Calculated properties

1. LiMgCoB₆ (Pmma, No. 51), spin-orbit: if heavy: isotropic Eliashberg theory in r2SCAN superconducting temperature by isotropic Eliashberg theory in r2SCAN, with any correction for spin-orbit coupling 1.5 K
2. CaDy₃WMn₃B₁₆ (Pm, No. 6), double counting: fixed, bands: r2scan, kelvin: 600: r2SCAN+DMFT at 600 K with a fixed double counting (remark: with mostly assumed scattering) paramagnet's electronic thermal conductivity at 600 K by DMFT 4.6 W/(m K)